At the PBEsol (partly with r2SCAN force constants) + T-matrix and Boltzmann transport level, Al_i in 4H-carborundum in No. 186 (4H polytype, charge +3, no free-carrier scattering, averaged over directions) (remark: the same calculation in r2SCAN missed its lab check on dopants that give free carriers; the defect's scattering is probably a little low) shows a threshold defect concentration (lowering the lattice thermal conductivity at 300 K by 10%) of 9e+18 cm⁻³ and a threshold defect concentration (lowering the lattice thermal conductivity at 300 K by 50%) of 1.8e+20 cm⁻³. At the LDA on r2SCAN+rVV10 geometries level, the 180° domain wall on (31-40) in wurtzite AlN (an IDB* with a kink every 3½ cells, whose step moves those kinks, at +3% biaxial strain across the polar axis) (remark: not checked against measurements) shows a wall energy of 249.4 mJ/m² and a barrier for the whole wall to move one step of 98.9 mJ/m². According to ωB97M-V//r2SCAN+rVV10, the etch step (*Si)2(*SiH)Si(OH) + H2O(g) + H2O(g) → (*Si)(*SiH)Si(OH)2 + *SiH + H2O(g) (H2O breaking the Si-Si back bond, with a second H2O as the proton's relay) on Si(100)-(2×1):H with one H on each dimer atom (1.18 nm² cell) (remark: r2SCAN+rVV10 missed its lab check on barriers) has an activation barrier (from the adsorbed state) of 1.89 eV, a transition-state energy (relative to the separated reactants) of 0.96 eV and a reverse barrier (from the adsorbed products) of 1.79 eV. At the optB88-vdW//rev-vdW-DF2 level, CH3NH2* dissociation into CH3* and NH2* on Ni(111) (remark: not checked against measurements) shows a reaction energy (each species adsorbed separately) of 0.07 eV. At the ωB97M-V/SMD//B3LYP-D4 level, the hydrolytic splitting of the BF2-OSi(OH)3 cluster (borosilicate glass model) at its B-O linkage by H3O⁺ in acidic aqueous solution (3 further explicit waters, etchant at 1 mol/L, associative path) (remark: this method missed its lab check; the change with temperature is unreliable; rough, as its top isn't a saddle; a lower path may exist; probably too high, as the hydronium must stay beside the bond) shows a Gibbs energy barrier at 80 °C (largest rise from the reactants or any minimum reached first) of 56.4 kJ/mol, a log10 of the Eyring rate per bond in s⁻¹ (80 °C, 1 mol/L of etchant) of 4.5, a Gibbs energy barrier at 160 °C (largest rise from the reactants or any minimum reached first) of 72.1 kJ/mol and a log10 of the Eyring rate per bond in s⁻¹ (160 °C, 1 mol/L of etchant) of 4.3. At the RPBE//rev-vdW-DF2 level, the bond scission of adsorbed BF2 that gives BF* and F* on tungsten (110) (remark: not checked against measurements) shows a reaction energy (each species adsorbed separately) of -0.53 eV. At the DFT-PBEsol level, diffusion of self-interstitial Al in the plane of the Σ3 (112)/[1-10] symmetric tilt GB in RhAl (CsCl prototype) (remark: not checked against measurements) shows a migration barrier (along [1-10]) of 0.54 eV. According to LC-ωPBE-D3(BJ)/SMD//B3LYP-D4, the aqueous hydrolysis of the Si-N bond of Si(NHSiH3)2F-NHSiH3 (Si3N4 cluster model) assisted by ethylenediamine (EDA) (3 further explicit waters, etchant at 1 mol/L, associative path) (remark: this method missed its lab check) has a Gibbs energy of the reactant complex relative to the separated reactants (25 °C) of 27.4 kJ/mol, a Gibbs energy of the first transition state relative to the separated reactants (Si-O forms, 25 °C) of 49.4 kJ/mol, a Gibbs energy of the first intermediate relative to the separated reactants (adduct, 25 °C) of 28.7 kJ/mol, a Gibbs energy of the second intermediate relative to the separated reactants (adduct, 25 °C) of 6.5 kJ/mol, a Gibbs energy of the third transition state relative to the separated reactants (H transfer, 25 °C) of 25.7 kJ/mol and a Gibbs energy of the third intermediate relative to the separated reactants (adduct, 25 °C) of 11.1 kJ/mol. According to DFT (r2SCAN), w-GaN:In with In at 16.7% of cation sites ((0001) film at +2% biaxial strain, one quasi-random Ga40In8N48 cell, single domain) (remark: not checked against measurements) has an elastic constant C11 of 297 GPa, an elastic constant C12 of 100 GPa, an elastic constant C13 of 88 GPa, an elastic constant C33 of 320 GPa and an elastic constant C44 of 90 GPa. At the rev-vdW-DF2 level, the TS geometry for migration of atomic hydrogen into Ru(0001) (1.7 H atoms/nm², between its most stable site up to 2.15 Å deep and that 2.15 to 4.3 Å deep) shows a height of H above the clean surface's top atoms of -1.99 Å, a distance from H to the nearest Ru of 1.67 Å and a Bader charge of H of -0.17 e. According to hybrid DFT (HSE06), Na_Al in sapphire (aluminum(III) oxide) (in its lowest form at each charge) (remark: the supercell may bias an open shell's anisotropy; not checked against measurements) has a lowest principal value of the elastic dipole (positive if it expands the crystal) (charge 0) of 12.4 eV, a middle principal value of the elastic dipole (positive if it expands the crystal) (charge 0) of 16.7 eV and a highest principal value of the elastic dipole (positive if it expands the crystal) (charge 0) of 17.4 eV. At the RPBE//rev-vdW-DF2 level, Ti(cyclo[CCHCHCHCH])Cl3 adsorbed on Si/Ti-terminated Ti5Si3(0001) (remark: the same calculation in rev-vdW-DF2 missed its lab check; a bond is so stretched that an adsorbate may be little more than its pieces; its magnetic state may differ from rev-vdW-DF2's; the program warned about an electronic state) shows a formation energy (against Ti(s), CH4(g), HCl(g) and H2(g)) of 0.90 eV. At the DFT (r2SCAN) level, an O atom (bonded to 3 In and 1 Zn; 3.26 Å from the defect) at an O vacancy (charge +2; the missing O was bonded to 2 In and 2 Zn; nearest metals In at 2.4 Å, Zn at 2.5 Å, Zn at 2.5 Å, In at 2.7 Å and Zn at 3.0 Å) in a-InGaZnO (In:Ga:Zn = 5:1:3) (remark: such values missed their lab check; a learned potential made the glass) shows a quadrupole coupling C_Q of ¹⁷O of 2.21 MHz and a field-gradient asymmetry η of 0.75. According to ωB97M-V/SMD//B3LYP-D4 with 12 explicit outer waters, the aqueous protolytic equilibrium [Mn(NH3)2(H2O)4]²⁺ ⇄ [Mn(NH3)2(OH)(H2O)3]⁺ + H⁺ (remark: this method missed its lab check; the method's mean absolute error on like measurements is 1.6 log units) has a pKa at 25 °C of 8.0 and a standard Gibbs energy of reaction at 25 °C of 45.7 kJ/mol. According to ωB97M-V without VV10//ωB97X-D3(BJ), gaseous Si(NH2)3 (name: triamidosilicon) has a dipole moment of 0.25 D. According to hybrid DFT (HSE06), a Si dangling bond (backed by two O and one Si) with P in place of the Si near the interface of SiO2 on Si(110) (1.4 Å into the amorphous SiO2 from interface 1) (remark: one site in one model) has a net spin moment (charge state +1) of 1 μB, a length of the P atom's shortest bond, to O (charge state +1) of 1.553 Å, an intrinsic atomic orbital (IAO) charge of the P atom (charge state +1) of 1.22 e and a largest Hirshfeld spin of one atom, on P (charge state +1) of 0.49 μB. According to DFT (r2SCAN), a Ga atom (bonded to 4 O; 3.76 Å from the defect) at interstitial H (charge -1; as a hydroxyl; nearest metals Ga at 2.5 Å, In at 2.5 Å, Ga at 2.6 Å, Ga at 3.0 Å and Ga at 3.0 Å) in a-InGaZnO (In:Ga:Zn = 2:3:1) (remark: not checked against measurements; a learned potential made the glass; it may ionize in a larger cell; metals trap two of the electrons, and in HSE06 such forms are almost never as stable as charge +1; without the cell's charged background, about 0.2 eV higher per unit of positive charge; with the core hole its sign may differ) has an initial-state Ga 1s binding-energy shift (relative to its element's mean in the defect-free film) of -0.12 eV and an initial-state Ga 1s binding-energy shift (relative to the same atom without the defect) of 0.02 eV. At the DD-PBE0 level, F on O's site in amorphous In-Ga oxide (In:Ga = 2:1) (at an O site originally bonded to Ga at 1.86 Å, Ga at 1.94 Å, In at 2.26 Å, Fermi level at the conduction band minimum, against ½F2 and ½O2) (remark: a learned potential made the glass; not checked against measurements; one site in one model) shows a formation energy (charge +1) of -0.60 eV. According to HSE06 + Boltzmann transport with a constant relaxation time, SnCdLi2 in No. 225 (r2SCAN structure) (remark: the same calculation in r2SCAN missed its lab check on Hall coefficients for a constant mean free path; the lattice has imaginary phonons at 295 K in one or more functionals; the mean Hall coefficient's sign depends on the scattering that is assumed) has an ordinary weak-field Hall coefficient at 295 K (negative if electron-like) of -0.724 ×10⁻¹⁰ m³/C. According to LAK on r2SCAN geometries, an O atom (bonded to 2 In and 1 Ga; to 3 In and 1 Ga without the defect; 1.67 Å from the defect) at an O vacancy (charge +2; the missing O was bonded to 3 In; nearest metals In at 1.9 Å, In at 2.3 Å, In at 2.4 Å, In at 3.1 Å and Ga at 3.2 Å) in indium gallium oxide (amorphous, 1 In per 1 Ga) (remark: such values missed their lab check; a learned potential made the glass; the sign means little, as η is near 1) has a quadrupole coupling C_Q of ¹⁷O of -4.23 MHz. According to DFT (r2SCAN), an O atom (bonded to 3 In and 1 Ga; 3.41 Å from the defect) at an O vacancy holding one H (charge -1; as H on metal; the missing O was bonded to 3 In and 1 Zn; nearest metals Ga at 1.6 Å, In at 1.7 Å, In at 2.4 Å, Zn at 3.0 Å and In at 3.6 Å) in a-InGaZnO (In:Ga:Zn = 2:1:1) (remark: such values missed their lab check; a learned potential made the glass; metals trap two of the electrons, and in HSE06 such forms are almost never as stable as charge +1) has a quadrupole coupling C_Q of ¹⁷O of 1.83 MHz and a field-gradient asymmetry η of 0.46. According to r2SCAN-D4//ωB97X-D3(BJ), the gas-phase ion-pair formation e⁻ + ZnCl2(PMe3) → ZnCl2⁻ + PMe3⁺ + e⁻ (remark: not checked against measurements) has a thermochemical threshold energy at 0 K of 7.45 eV. At the rev-vdW-DF2 level, Mo adatom on free-standing 1L 1H-TaS2 with one top-face S atom exchanged for O (where it lands from above) shows a Bader charge of Mo of 0.90 e, a Hirshfeld moment of Mo of 0.00 μB, a net spin moment of 0 μB, a shortest Mo-O distance of 1.89 Å, a shortest Mo-S distance of 2.31 Å and a shortest Mo-Ta distance of 2.62 Å. At the ωB97X-D3(BJ) level, gaseous Mo(MeCp)(CO)⁺ (triplet, cation of: carbonyl(methylcyclopentadienyl)molybdenum) shows a zero-point energy of 3.292 eV. According to LAK on r2SCAN geometries, an O atom (neighbours Ga at 1.89 Å (which has 5 O), Zn at 1.94 Å (4 O), Zn at 1.95 Å (4 O); 2.92 Å from the defect) at interstitial H (charge -1; as H on metal; nearest metals Zn at 1.6 Å, Zn at 1.7 Å, In at 2.3 Å, Ga at 3.3 Å and Zn at 3.5 Å) in amorphous InGaZnO4 with a low mass density of 5.53 g cm⁻³ (remark: such values missed their lab check; a learned potential made the glass; usually not the lowest form at this charge; the sign means little, as η is near 1) has a quadrupole coupling C_Q of ¹⁷O of -4.68 MHz and a field-gradient asymmetry η of 0.92. According to HSE06 on r2SCAN+rVV10 geometries, La/Nb co-substituted Pca2₁ HfO2 (La on 6.25% of cation sites, Nb on 6.25% of cation sites) ((001) film at +2% biaxial strain, one quasi-random Hf28La2Nb2O64 cell) (remark: not checked against measurements) has a calculated band gap (counting any defect levels) of 4.64 eV. According to RPBE on rescaled r2SCAN geometries, a free-standing 2.97 nm thick (101) film of WSi2 in I4/mmm (30 atomic layers, both faces Si-terminated and cut 0.99 Å above the next W layer, 300 K, current along [010]) (remark: not checked against measurements) has a ballistic conductance per width of 10.5 G₀/nm, a ballistic conductance per cross-sectional area of 0.270 ×10¹⁵ S/m², a ratio to the bulk's ballistic conductance per area of 2.06 and a ratio to the bulk's conductivity (at the same constant relaxation time) of 1.27. According to r2SCAN on r2SCAN+rVV10 geometries, an F atom (bonded to B; one of 3 alike) of intact adsorbed BF3 on α-cristobalite SiO2(101) slab terminated by 2.4 Me3SiO and 2.4 OH groups per nm² of surface (coverage 0.61 per nm²) (remark: one of several forms of this termination) has a Bader charge of F (ground state) of -0.84 e, a Bader charge of F (with the core hole, counting its charge) of -0.01 e, an adsorbate's gain of Bader electrons with the core hole (which overstates the charge transfer) of 0.10 and a range of the initial-state F 1s shifts over the like atoms (highest less lowest) of 0.17 eV. According to r2SCAN+rVV10, a free-standing (201) slab of antipolar orthorhombic (Pbca) Hf0.5Zr0.5O2 with 7 cation layers (indexed on a 10.0 × 5.2 × 5.1 Å cell, Hf and Zr in alternate planes, bare) (remark: not checked against measurements) has a surface stress along the cell's 5.24 Å edge (positive if tensile) of -1.13 N/m, a surface stress perpendicular to the cell's 5.24 Å edge (positive if tensile) of 7.66 N/m and a magnitude of the shear surface stress along the cell's 5.24 Å edge of 0.46 N/m. According to hybrid DFT (HSE06), W on Ga's site in wurtzite GaN in P63mc (in its lowest form at each charge) (remark: not checked against measurements) has a change in formation energy at a hydrostatic volume change of -1.5% (charge +2, Fermi level at the valence band top) of 111 meV, a change in formation energy at a hydrostatic volume change of +1.5% (charge +2, Fermi level at the valence band top) of -107 meV, a change in formation energy at -2% biaxial strain in the (001) plane (charge +2, Fermi level at the valence band top) of 409 meV, a change in formation energy at +2% biaxial strain in the (001) plane (charge +2, Fermi level at the valence band top) of -130 meV, a change in formation energy at -1% strain under uniaxial stress along [100] in the most favourable orientation (charge +2, Fermi level at the valence band top) of 131 meV and a change in formation energy at +1% strain under uniaxial stress along [100] in the most favourable orientation (charge +2, Fermi level at the valence band top) of -10 meV. According to r2SCAN on r2SCAN+rVV10 geometries, V_O point defect at the 180° DW on (100) in o-HfO2 (Pca2_1) (with the tetragonal pattern reversed and the polar layers in register, charge +2, defect at (0.25, 0.75, 0.25) of the non-polar parent's cell, 3-fold O site, one defect per 51 Å² of wall, wall moving with oxygen crossing the cation plane) (remark: not checked against measurements) has a barrier for the same area of wall without the defect of 0.090 eV. According to DD-r2SCAN, Re_Si in β-trisilicon tetranitride (net spin 1 μB at charge -4 and 2 μB at charge -5, in a metastable form at charge -4) (remark: one charge is never the lowest (negative U); a lower electronic state was found; an unsure charge correction; such values missed their lab check) has a relaxation energy (charge -4, from the geometry of charge -5) of 0.63 eV, a Huang Rhys factor (charge -4, from the geometry of charge -5) of 11, an effective phonon energy (charge -4, along the -4/-5 configuration coordinate) of 46 meV, a relaxation energy (charge -5, from the geometry of charge -4) of 0.64 eV, a Huang Rhys factor (charge -5, from the geometry of charge -4) of 11 and an effective phonon energy (charge -5, along the -4/-5 configuration coordinate) of 47 meV.